DFT results

At the rev-vdW-DF2 level, Cs₂Sb₂Al₂O₇ in P3̄m1, trigonal (remark: doubtful) shows a directionally averaged hole effective mass (harmonic mean) of 5.736 mₑ.
According to PBEsol, wurtzite aluminum nitride (uniaxially strained by -0.75% along [112̄0]) has an average transverse strain of 0.190 %.